Relaxed structures from a DFT study of a Ta vacancy in a stack of amorphous SiO2 between TaN(001) electrodes with 4.0 more O per nm²

They can include metastable forms and reference structures, such as a clean host or a free molecule. Learned potentials proposed many of the starting structures, and made any amorphous part.

A periodic cell (N65O104Si47Ta64), relaxed in r2SCAN:
280
Lattice="11.2093 0 0 0 11.2093 0 0.1542 0.5646 28.8184" pbc="T T T"
N 0.037 0.699 0.013
N 8.609 2.315 0.018
Ta 3.824 3.657 0.046
Ta 1.316 5.405 0.01
Ta 0.402 9.708 -0.001
N 6.922 11.069 0.034
Ta 10.8 2.861 0.062
N 1.726 3.175 0.08
N 6.04 4.101 0.104
N 3.452 5.888 0.127
N 7.76 6.745 0.11
Ta 9.974 7.163 0.071
N 0.942 7.551 0.071
Ta 7.213 8.868 0.104
Ta 9.167 0.189 0.196
Ta 2.251 0.962 0.217
N 10.339 5.012 0.171
N 8.234 4.627 1.59
Ta 5.227 8.486 1.999
Ta 2.619 10.173 2.078
N 8.866 0.383 2.17
Ta 11.116 0.551 2.24
Ta 4.21 1.633 2.162
N 6.458 1.978 2.207
N 10.862 2.78 2.217
Ta 1.932 3.194 2.243
N 4.102 3.816 2.217
N 1.155 5.226 2.155
N 5.594 6.28 2.183
N 9.972 7.198 2.226
N 3.077 8.012 2.196
N 7.487 8.743 2.24
Ta 9.604 9.425 2.187
N 4.702 10.672 2.246
Ta 6.806 10.826 2.245
Ta 8.585 2.6 2.273
Ta 6.287 4.179 2.333
Ta 10.216 4.931 2.331
Ta 3.309 5.833 2.276
Ta 7.829 6.578 2.339
Ta 1.005 7.423 2.292
N 0.561 9.611 2.342
N 2.034 1.042 2.37
N 5.005 8.397 4.208
Ta 9.209 0.134 4.27
N 4.496 1.42 4.319
Ta 10.689 2.863 4.32
Ta 1.378 5.492 4.314
Ta 9.885 6.966 4.323
N 7.019 11.083 4.332
N 0.111 0.798 4.437
Ta 3.869 3.534 4.378
Ta 8.228 4.516 4.403
N 9.411 9.143 4.431
N 2.612 10.111 4.368
Ta 6.556 2.053 4.549
N 8.669 2.279 4.478
N 1.652 3.292 4.478
N 5.981 4.204 4.469
N 3.595 5.743 4.452
Ta 5.708 6.398 4.453
N 0.741 7.633 4.485
Ta 7.217 8.816 4.451
Ta 4.851 10.497 4.484
Ta 2.305 1.151 4.582
Ta 2.93 7.862 4.589
Ta 0.344 9.801 4.58
N 10.437 4.936 4.66
N 7.816 6.678 4.663
N 8.984 0.236 6.479
Ta 4.187 1.49 6.526
Ta 5.321 8.46 6.468
Ta 6.826 10.855 6.515
Ta 11.14 0.484 6.619
N 4.03 3.743 6.595
N 8.28 4.527 6.626
Ta 3.363 5.904 6.644
Ta 9.576 9.425 6.648
Ta 2.437 10.262 6.584
N 6.363 1.76 6.689
Ta 8.536 2.342 6.708
N 10.804 2.729 6.65
Ta 1.888 3.214 6.696
Ta 6.202 3.941 6.653
N 1.291 5.282 6.702
N 5.623 6.204 6.681
N 9.996 7.075 6.706
Ta 1.043 7.386 6.66
N 3.128 8.128 6.68
N 7.497 8.77 6.676
N 4.602 10.549 6.663
N 1.999 1.118 6.752
N 0.471 9.493 6.77
Ta 10.387 4.872 6.949
Ta 7.786 6.64 6.911
N 5.184 8.438 8.636
N 6.714 10.878 8.573
N 4.411 1.506 8.699
N 9.519 9.143 8.708
N 2.476 10.129 8.744
N 0.085 0.675 8.761
Ta 6.813 1.82 8.839
N 8.737 2.473 8.809
Ta 3.894 3.592 8.82
N 6.162 4.04 8.79
Ta 8.35 4.617 8.825
N 3.451 5.782 8.787
Ta 9.849 7.035 8.845
N 0.897 7.364 8.822
Ta 2.974 7.892 8.788
Ta 2.243 1.118 8.942
N 1.762 3.283 8.926
Ta 5.744 6.34 8.932
Ta 7.34 8.772 8.883
Ta 0.311 9.924 8.877
Ta 4.68 10.565 8.863
Ta 10.813 2.796 8.951
N 7.806 6.676 9.224
N 10.428 4.973 9.286
Ta 1.247 5.324 9.352
O 7.15 1.178 10.638
O 4.16 3.594 10.733
O 3.231 8.167 10.677
O 6.972 9.006 10.738
O 2.445 1.082 10.822
O 5.338 6.589 10.804
O 0.235 9.573 10.78
O 4.561 10.739 10.759
O 10.885 2.418 10.93
O 1.481 5.458 11.232
O 9.479 7.788 11.25
O 9.083 10.493 11.353
O 8.974 3.91 11.64
Si 3.643 0.464 11.729
Si 4.322 7.513 11.674
Si 10.13 9.316 11.66
Si 7.952 0.385 11.787
Si 4.905 3.188 12.096
O 6.501 3.46 12.097
Si 9.899 2.643 12.162
O 7.559 5.902 12.215
Si 6.595 9.219 12.296
O 4.544 1.63 12.388
Si 8.547 7.129 12.509
O 8.84 1.471 12.568
Si 7.738 4.339 12.614
O 5.121 8.62 12.561
Si 1.95 6.03 12.711
O 3.449 6.61 12.669
O 6.859 10.772 12.689
O 2.909 10.769 12.849
O 7.675 8.332 13.128
O 0.958 7.19 13.175
O 10.477 9.132 13.242
O 4.439 4.14 13.27
O 9.654 6.635 13.561
O 10.441 2.992 13.671
O 2.066 4.949 13.918
Si 10.847 7.684 13.922
O 8.174 4.125 14.171
Si 2.43 10.898 14.355
Si 3.558 4.638 14.491
O 1.028 0.509 14.767
Si 9.374 3.239 14.89
O 1.857 9.552 15.147
O 4.389 5.825 15.243
O 3.639 0.311 15.253
O 3.483 3.407 15.537
O 10.868 7.704 15.514
O 8.62 1.945 15.551
O 6.042 2.416 15.797
Si 0.877 10.616 16.005
O 10.182 3.929 16.127
Si 7.324 1.689 16.482
Si 4.7 2.977 16.517
O 10.633 10.084 16.466
O 6.928 11.328 16.661
Si 4.808 5.835 16.819
Si 10.228 8.5 16.762
Si 3.466 0.355 16.881
O 8.65 8.105 16.935
O 6.078 6.846 17.023
O 1.889 11.191 17.185
O 5.208 4.319 17.287
O 4.036 1.794 17.402
O 4.468 10.481 17.534
Si 10.839 3.652 17.588
O 3.386 6.111 17.575
O 1.041 4.5 17.726
Si 7.242 7.76 17.745
O 10.976 2.022 17.837
Si 6.048 10.64 17.861
O 7.576 2.271 18.004
O 11.142 8.14 18.022
O 6.595 9.169 18.119
Si 2.271 5.331 18.469
O 9.818 4.131 18.764
O 1.943 1.929 19.094
O 7.628 7.023 19.111
Si 0.453 1.358 19.167
O 6.236 11.578 19.168
O 1.621 6.518 19.347
O 3.093 4.271 19.386
Si 0.301 7.435 19.419
Si 7.239 1.619 19.455
O 0.495 10.975 19.474
O 10.275 6.472 19.714
Si 2.788 2.848 20.087
Si 9.79 5.003 20.121
O 8.582 1.033 20.16
O 4.071 1.916 20.353
O 10.984 1.986 20.505
O 6.486 2.634 20.506
O 0.49 8.567 20.533
Si 7.862 6.79 20.686
O 8.305 5.228 20.768
Si 0.479 10.134 20.879
O 7.778 10.02 21.15
O 10.786 4.456 21.254
Si 5.268 2.01 21.418
O 1.901 3.163 21.419
Si 8.83 11.232 21.409
O 6.627 7.541 21.529
O 8.958 7.73 21.519
Si 0.291 3.059 21.586
O 10.312 10.61 21.597
O 1.77 10.338 21.866
Si 7.727 8.678 22.045
O 6.014 0.771 22.166
O 4.415 2.579 22.701
O 8.505 0.746 22.835
O 11.056 2.603 23.059
Si 7.029 0.989 23.43
Si 2.364 10.175 23.383
O 7.727 9.218 23.555
O 3.654 11.188 23.556
Si 3.713 1.607 23.828
O 2.143 1.807 23.948
O 2.886 8.706 23.879
O 6.948 2.461 24.107
O 1.081 10.411 24.331
Si 0.716 2.347 24.388
O 6.537 11.226 24.602
O 8.757 7.527 24.92
O 1.168 3.76 25.028
O 3.943 6.548 25.02
Si 8.49 9.113 24.982
O 5.7 4.52 25.05
Si 3.751 8.159 25.145
O 5.17 8.941 25.067
O 9.752 10.114 25.075
O 4.524 2.057 25.16
O 10.612 5.671 25.181
O 11.125 1.269 25.315
Si 5.912 2.927 25.279
Si 11.187 10.835 25.407
Si 5.989 10.178 25.68
Si 9.496 6.548 25.935
Si 0.418 4.743 26.032
Si 4.814 5.536 25.955
O 7.436 9.504 26.234
O 3.121 8.46 26.641
O 8.496 5.507 26.676
O 6.54 2.632 26.761
O 5.168 10.977 26.789
O 4.001 4.531 26.94
O 1.35 5.721 26.923
O 5.717 6.529 26.887
O 0.422 10.398 26.883
O 10.831 3.697 26.992
O 10.159 7.578 26.994
Ta 8.237 4.875 28.452
Ta 3.203 8.604 28.544
N 5.321 8.891 28.539
N 2.751 10.65 28.632
Ta 6.541 2.511 28.677
Ta 4.935 10.984 28.734
N 4.472 2.02 28.752
Ta 5.837 6.895 28.768
N 9.558 9.868 28.812

A periodic cell (N65O104Si47Ta64), relaxed in r2SCAN:
280
Lattice="11.2093 0 0 0 11.2093 0 0.1542 0.5646 28.8184" pbc="T T T"
Ta 10.754 2.913 0.022
Ta 9.914 7.222 0.032
N 0.886 7.572 0.045
N 0.006 0.714 0.07
N 8.633 2.343 0.065
N 1.717 3.231 0.053
N 6 4.179 0.063
N 10.291 5.035 0.13
N 3.367 5.944 0.087
N 7.703 6.783 0.083
Ta 7.168 8.897 0.062
Ta 9.093 0.124 0.222
Ta 2.227 1.049 0.207
N 8.185 4.677 1.615
Ta 5.153 8.524 1.949
Ta 4.162 1.666 2.135
N 6.429 2.003 2.086
N 4.047 3.865 2.08
N 1.129 5.297 2.06
Ta 9.512 9.486 2.135
N 0.511 9.656 2.104
Ta 2.634 10.298 2.107
N 10.83 2.862 2.199
Ta 1.887 3.283 2.242
N 5.534 6.351 2.151
N 9.922 7.263 2.188
Ta 0.963 7.458 2.247
N 3.015 8.098 2.183
N 7.388 8.796 2.21
N 4.712 10.737 2.211
Ta 6.844 10.95 2.204
N 8.908 0.466 2.339
Ta 11.089 0.604 2.269
Ta 8.585 2.62 2.287
Ta 6.209 4.234 2.286
Ta 10.172 5.014 2.307
Ta 3.267 5.908 2.251
Ta 7.767 6.641 2.326
N 1.985 1.149 2.369
Ta 6.514 2.224 4.242
N 5.029 8.38 4.186
N 4.466 1.523 4.306
Ta 10.62 2.932 4.282
Ta 3.803 3.663 4.264
Ta 1.332 5.59 4.264
Ta 9.853 7.034 4.299
N 9.396 9.225 4.343
Ta 0.282 9.926 4.277
N 0.1 0.891 4.434
Ta 8.178 4.63 4.449
N 3.558 5.863 4.432
Ta 5.735 6.362 4.352
N 0.702 7.739 4.424
Ta 7.174 9.007 4.419
N 2.577 10.238 4.368
Ta 4.849 10.525 4.405
N 6.95 11.236 4.393
N 1.586 3.411 4.452
Ta 2.887 8.001 4.527
Ta 9.145 0.256 4.592
Ta 2.269 1.309 4.568
N 8.601 2.404 4.56
N 5.946 4.254 4.563
N 7.784 6.84 4.616
N 10.407 5.004 4.655
Ta 5.312 8.642 6.416
Ta 4.163 1.645 6.497
N 6.364 1.97 6.471
Ta 9.473 9.527 6.526
N 0.389 9.762 6.536
Ta 11.077 0.66 6.589
Ta 1.824 3.215 6.627
N 3.874 3.85 6.562
N 8.242 4.62 6.649
N 1.293 5.435 6.644
Ta 3.294 6.04 6.59
N 5.55 6.375 6.629
N 9.955 7.227 6.636
Ta 0.972 7.668 6.6
Ta 2.444 10.143 6.612
N 4.712 10.732 6.597
Ta 7.018 11.087 6.616
N 2.03 1.046 6.679
N 3.186 8.163 6.666
N 7.435 8.909 6.672
Ta 8.54 2.441 6.813
N 10.781 2.87 6.779
Ta 6.04 4.144 6.803
N 9.021 0.397 6.852
Ta 10.436 5.04 6.91
Ta 7.725 6.758 6.876
Ta 6.595 2.195 8.636
N 5.138 8.61 8.648
N 2.702 10.279 8.602
N 6.72 11.137 8.625
N 0.101 0.82 8.729
N 4.35 1.66 8.651
N 3.446 5.922 8.714
Ta 10.04 7.087 8.742
N 9.461 9.235 8.675
Ta 2.267 1.302 8.809
N 1.795 3.321 8.837
Ta 8.206 4.809 8.795
N 0.878 7.54 8.783
Ta 2.82 8.089 8.777
N 8.625 2.654 8.94
Ta 4.107 3.874 8.875
Ta 5.697 6.521 8.908
Ta 7.266 8.864 8.899
Ta 4.798 10.617 8.891
Ta 10.661 2.977 9.023
Ta 1.214 5.353 9.035
N 6.16 4.378 9.056
N 7.908 6.893 9.168
N 10.277 5.04 9.26
Ta 10.296 10.645 9.666
O 3.1 8.33 10.649
O 8.825 11.273 10.611
O 2.438 1.151 10.736
O 4.195 3.732 10.804
O 5.225 6.757 10.806
O 7.038 9.036 10.792
O 4.612 10.89 10.752
O 10.887 2.431 10.979
O 1.467 5.449 10.992
O 11.189 9.724 11.058
Si 3.608 0.58 11.682
Si 4.152 7.631 11.661
O 9.441 7.836 11.725
O 6.711 3.311 11.802
O 9.14 4.06 11.811
Si 5.09 3.218 12.039
Si 8.424 11.317 12.218
Si 9.963 2.723 12.254
Si 10.352 9.094 12.314
Si 6.505 9.255 12.299
O 4.543 1.724 12.365
O 7.484 5.869 12.364
Si 1.945 5.705 12.514
O 4.974 8.776 12.501
O 8.791 1.609 12.586
Si 7.757 4.288 12.632
O 3.181 6.768 12.626
O 6.921 10.827 12.589
Si 8.377 7.134 12.819
O 2.894 10.847 12.791
O 9.443 10.277 12.921
O 5.069 4.2 13.31
O 7.384 8.308 13.291
O 2.526 4.453 13.367
O 0.676 6.09 13.442
O 11.209 8.54 13.545
O 10.49 2.963 13.792
O 9.368 6.662 13.999
O 8.115 3.983 14.205
Si 10.924 7.077 14.224
Si 3.84 4.506 14.3
Si 2.503 10.784 14.329
O 1.007 11.379 14.784
Si 9.367 3.205 14.97
O 4.354 5.795 15.147
O 3.668 0.308 15.2
O 2.171 9.368 15.154
O 3.667 3.274 15.328
O 8.707 1.867 15.631
O 6.12 2.254 15.787
O 11.056 7.15 15.825
Si 1.057 10.269 16.025
O 10.082 3.965 16.234
Si 4.775 2.876 16.433
Si 7.399 1.609 16.539
O 10.902 9.602 16.569
Si 4.814 5.775 16.714
O 7.097 11.234 16.736
O 8.642 7.952 16.795
Si 3.541 11.491 16.832
Si 10.272 8.102 16.888
O 6.072 6.794 16.952
O 5.246 4.259 17.152
O 1.997 11.016 17.172
O 4.051 1.748 17.349
O 4.587 10.421 17.437
O 3.413 6.048 17.488
Si 10.828 3.663 17.659
O 1.055 4.474 17.7
Si 7.268 7.661 17.67
O 10.957 2.018 17.816
Si 6.138 10.558 17.875
O 7.528 2.273 18.04
O 6.673 9.076 18.138
Si 2.31 5.294 18.406
O 10.707 7.662 18.355
O 9.944 4.167 18.942
O 1.962 1.848 19.006
O 7.708 6.888 19.014
Si 0.482 1.247 19.06
O 6.215 11.532 19.172
O 3.143 4.203 19.284
O 1.729 6.524 19.267
O 0.503 10.853 19.344
Si 7.152 1.621 19.485
Si 0.337 7.227 19.66
Si 2.748 2.815 20.008
O 8.523 1.094 20.177
O 11.023 1.77 20.433
O 3.977 1.868 20.433
Si 9.817 4.816 20.433
O 6.363 2.628 20.52
O 10.726 6.13 20.473
Si 7.856 6.779 20.614
O 0.587 8.522 20.556
O 8.294 5.238 20.829
Si 0.465 10.099 20.804
O 7.691 10.073 21.107
O 1.78 3.25 21.249
O 6.613 7.537 21.432
O 8.936 7.803 21.353
Si 8.8 11.236 21.364
Si 5.162 2.046 21.5
O 10.256 10.538 21.468
Si 0.279 2.752 21.602
O 10.367 3.897 21.637
O 1.726 10.393 21.809
Si 7.689 8.7 21.948
O 5.963 0.862 22.275
O 8.524 0.743 22.803
O 4.272 2.647 22.762
O 0.291 1.933 22.973
Si 2.281 10.255 23.339
Si 7.081 1.058 23.448
O 7.69 9.21 23.474
O 3.5 11.344 23.513
O 2.823 8.812 23.881
Si 3.718 1.692 23.994
O 7.095 2.551 24.091
O 0.973 10.512 24.248
Si 0.746 2.227 24.482
O 6.648 11.287 24.639
O 2.306 1.94 24.716
O 0.758 3.822 24.698
O 8.579 7.522 24.922
Si 8.387 9.116 24.94
O 5.747 4.602 25.016
O 3.96 6.648 24.964
O 5.119 9.079 24.994
O 10.47 5.742 25.15
Si 3.721 8.26 25.131
O 9.679 10.083 25.05
O 4.766 2.056 25.167
Si 6.068 3.026 25.268
O 11.01 1.263 25.405
Si 11.092 10.83 25.371
Si 5.965 10.264 25.673
Si 0.279 4.753 25.902
Si 4.836 5.629 25.89
Si 9.364 6.584 25.936
O 7.371 9.515 26.226
O 3.112 8.53 26.632
O 8.419 5.51 26.69
O 6.676 2.764 26.757
O 1.282 5.675 26.8
O 0.4 10.356 26.82
O 5.123 11.055 26.767
O 10.838 3.681 26.947
O 3.999 4.611 26.861
O 5.699 6.616 26.851
O 10.067 7.618 26.953
Ta 8.222 4.905 28.482
N 5.314 8.957 28.477
Ta 3.217 8.681 28.564
N 4.479 2.102 28.73
Ta 6.576 2.582 28.674
Ta 1.422 5.957 28.701
Ta 5.795 6.943 28.747
N 9.516 9.825 28.743
Ta 0.449 10.308 28.728
N 2.702 10.726 28.704
Ta 4.961 11.061 28.726
Ta 3.964 4.274 28.762
N 7.073 11.671 28.773

A periodic cell (N65O104Si47Ta64), relaxed in r2SCAN:
280
Lattice="11.2093 0 0 0 11.2093 0 0.1542 0.5646 28.8184" pbc="T T T"
Ta 10.788 2.948 0.038
Ta 9.914 7.291 0.043
N 0.005 0.75 0.079
N 8.632 2.384 0.069
N 1.724 3.252 0.06
N 6.012 4.205 0.079
N 10.299 5.089 0.149
N 3.383 5.986 0.108
N 7.719 6.828 0.108
N 0.903 7.617 0.066
Ta 7.259 8.982 0.113
Ta 9.104 0.207 0.209
Ta 2.238 1.043 0.215
N 8.203 4.71 1.628
N 6.436 2.036 2.106
N 4.054 3.93 2.113
N 1.145 5.329 2.082
Ta 5.201 8.625 2.071
Ta 9.551 9.492 2.118
Ta 2.635 10.274 2.09
Ta 4.181 1.732 2.171
N 10.838 2.892 2.189
Ta 1.9 3.291 2.244
N 5.538 6.397 2.15
N 9.922 7.285 2.215
N 3.054 8.114 2.212
Ta 6.803 10.944 2.174
N 8.863 0.49 2.251
Ta 11.074 0.636 2.289
Ta 8.577 2.664 2.305
Ta 6.218 4.263 2.303
Ta 10.201 5.045 2.309
Ta 3.26 5.948 2.256
Ta 7.774 6.666 2.332
Ta 0.958 7.528 2.303
N 7.434 8.828 2.272
N 0.536 9.743 2.305
N 4.691 10.804 2.3
N 2.005 1.139 2.368
N 4.459 1.545 4.338
Ta 6.501 2.237 4.277
Ta 10.604 2.999 4.271
Ta 3.797 3.685 4.284
Ta 1.327 5.61 4.282
Ta 5.739 6.349 4.31
Ta 9.835 7.061 4.34
N 5.052 8.392 4.285
N 9.419 9.224 4.348
N 6.937 11.268 4.34
Ta 9.162 0.219 4.433
N 0.075 0.96 4.433
N 3.553 5.878 4.442
N 2.59 10.245 4.355
N 1.581 3.427 4.454
Ta 8.186 4.661 4.463
N 0.686 7.768 4.462
Ta 7.208 9.041 4.488
Ta 4.823 10.54 4.507
Ta 2.268 1.304 4.586
N 8.601 2.407 4.551
N 5.948 4.267 4.57
N 7.757 6.872 4.605
Ta 2.891 7.998 4.567
Ta 0.311 9.947 4.56
N 10.398 5.044 4.691
Ta 4.169 1.672 6.523
N 6.362 1.967 6.487
Ta 5.304 8.624 6.525
Ta 11.126 0.676 6.591
Ta 1.834 3.246 6.639
N 3.878 3.868 6.561
N 8.234 4.618 6.617
Ta 3.309 6.068 6.623
N 9.957 7.213 6.636
Ta 0.977 7.595 6.613
Ta 9.334 9.481 6.583
Ta 2.474 10.274 6.579
N 4.71 10.743 6.63
Ta 6.999 11.028 6.564
N 9.038 0.425 6.656
N 1.287 5.425 6.677
N 5.562 6.407 6.703
N 3.123 8.232 6.702
N 2.033 1.132 6.762
Ta 8.505 2.499 6.814
N 10.775 2.871 6.771
Ta 6.02 4.165 6.814
N 7.348 8.851 6.758
N 0.339 9.719 6.788
Ta 10.426 5.03 6.936
Ta 7.78 6.716 6.86
N 6.686 11.179 8.626
N 4.356 1.726 8.679
Ta 6.572 2.244 8.658
N 5.108 8.588 8.668
N 9.557 9.23 8.677
N 0.098 0.767 8.755
N 1.82 3.362 8.803
Ta 8.262 4.744 8.795
N 3.422 5.957 8.764
Ta 9.876 7.074 8.775
N 0.839 7.545 8.791
Ta 2.897 8.065 8.834
N 2.448 10.255 8.817
Ta 4.581 10.638 8.777
Ta 2.254 1.256 8.939
Ta 4.074 3.876 8.874
Ta 0.391 9.998 8.934
N 8.632 2.566 8.973
Ta 10.613 2.847 9.035
N 6.145 4.459 9.03
Ta 5.757 6.598 8.994
Ta 1.161 5.407 9.085
N 7.753 6.981 9.057
N 10.315 4.961 9.277
Ta 7.732 9.668 9.371
O 8.509 10.909 10.543
O 3.121 8.309 10.714
O 4.62 10.858 10.708
O 2.479 1.179 10.819
O 4.216 3.717 10.808
O 0.137 9.597 10.814
O 5.225 6.738 10.866
O 6.881 8.915 10.871
O 10.984 2.395 10.952
O 1.435 5.453 11.039
O 9.457 7.778 11.482
Si 3.688 0.535 11.694
O 6.745 3.24 11.709
Si 4.156 7.606 11.738
O 9.186 3.931 11.756
Si 5.132 3.18 12.014
Si 10.48 9.01 12.032
Si 10.006 2.594 12.2
O 7.564 5.777 12.19
Si 8.462 11.139 12.156
O 8.857 1.445 12.412
O 4.617 1.682 12.368
Si 6.507 9.149 12.431
Si 7.801 4.204 12.545
Si 1.987 5.63 12.551
Si 8.462 7.043 12.641
O 3.193 6.72 12.675
O 4.974 8.699 12.654
O 9.596 10.153 12.749
O 7.005 10.678 12.748
O 2.961 10.802 12.793
O 0.127 8.376 13.235
O 5.182 4.146 13.304
O 2.65 4.346 13.281
O 7.473 8.149 13.266
O 0.812 5.944 13.615
O 10.481 2.821 13.754
O 9.486 6.545 13.769
O 8.13 3.906 14.126
Si 10.991 7.044 14.109
Si 3.926 4.45 14.268
Si 2.512 10.781 14.314
O 1.038 11.454 14.729
Si 9.363 3.12 14.917
O 4.413 5.742 15.13
O 2.083 9.385 15.126
O 3.684 11.465 15.214
O 3.704 3.237 15.305
O 8.687 1.795 15.593
O 10.979 7.28 15.696
O 6.123 2.231 15.797
Si 0.999 10.345 15.969
O 10.077 3.894 16.172
Si 4.778 2.847 16.442
O 10.796 9.73 16.448
Si 7.394 1.557 16.53
Si 4.816 5.738 16.715
O 7.05 11.191 16.734
O 8.601 7.988 16.775
Si 10.225 8.21 16.788
Si 3.508 11.476 16.841
O 6.069 6.755 16.991
O 1.945 11.04 17.145
O 5.236 4.225 17.176
O 4.03 1.732 17.349
O 3.387 6.006 17.443
O 4.532 10.41 17.489
Si 10.802 3.618 17.614
O 1.016 4.454 17.677
Si 7.256 7.661 17.684
O 10.958 1.98 17.799
Si 6.095 10.539 17.893
O 7.559 2.22 18.027
O 10.788 7.83 18.228
O 6.614 9.054 18.153
Si 2.275 5.278 18.373
O 9.876 4.112 18.869
O 1.958 1.837 19.017
O 7.761 6.936 19.031
Si 0.475 1.243 19.068
O 1.692 6.522 19.216
O 6.213 11.517 19.182
O 3.096 4.206 19.282
O 0.499 10.854 19.368
Si 7.172 1.593 19.481
Si 0.313 7.282 19.549
Si 2.75 2.807 20.011
O 8.533 1.063 20.184
O 10.578 6.201 20.232
Si 9.775 4.829 20.328
O 11.011 1.799 20.427
O 4.004 1.881 20.406
O 6.394 2.616 20.507
O 0.564 8.511 20.539
Si 7.865 6.779 20.635
O 8.261 5.216 20.8
Si 0.461 10.086 20.82
O 7.709 10.047 21.121
O 1.811 3.201 21.286
O 6.605 7.54 21.432
O 8.931 7.765 21.447
Si 8.803 11.22 21.386
Si 5.185 2.044 21.481
O 10.438 4.009 21.543
O 10.265 10.539 21.498
Si 0.271 2.793 21.586
O 1.721 10.369 21.829
Si 7.68 8.688 21.987
O 5.971 0.855 22.267
O 4.301 2.65 22.741
O 8.514 0.738 22.819
O 0.174 2.031 22.986
Si 2.28 10.265 23.361
Si 7.07 1.063 23.458
O 7.666 9.233 23.503
O 3.515 11.342 23.508
O 2.818 8.824 23.913
Si 3.719 1.702 23.964
O 7.072 2.562 24.093
O 0.98 10.543 24.274
Si 0.721 2.274 24.474
O 2.283 1.957 24.615
O 0.789 3.861 24.739
O 6.62 11.318 24.664
O 8.597 7.56 24.933
O 5.742 4.621 25.035
O 3.965 6.67 24.994
O 5.129 9.095 25.013
Si 8.394 9.154 24.957
Si 3.734 8.281 25.149
O 9.685 10.122 25.06
O 4.733 2.08 25.166
O 10.491 5.787 25.168
Si 6.047 3.038 25.273
O 11.021 1.3 25.421
Si 11.102 10.864 25.407
Si 5.966 10.282 25.705
Si 0.294 4.797 25.93
Si 4.835 5.645 25.917
Si 9.382 6.626 25.95
O 7.381 9.547 26.244
O 8.431 5.556 26.705
O 3.145 8.562 26.662
O 6.655 2.781 26.765
O 1.294 5.721 26.831
O 5.116 11.039 26.816
O 4 4.639 26.889
O 5.705 6.641 26.879
O 0.401 10.398 26.855
O 10.827 3.732 26.963
O 10.078 7.663 26.97
Ta 8.243 4.941 28.493
Ta 3.199 8.729 28.575
N 5.345 8.978 28.63
N 4.472 2.133 28.749
Ta 6.56 2.604 28.683
Ta 1.421 6.011 28.735
N 9.516 9.917 28.689
N 2.676 10.747 28.666
Ta 3.955 4.314 28.799
Ta 5.828 6.952 28.765
Ta 0.451 10.311 28.785
Ta 4.9 11.099 28.774
N 7.06 11.725 28.782
